Computed values

[r2SCAN meta-GGA] Nb₃Ni₂Si in #227: volume = 14.4 Å³/atom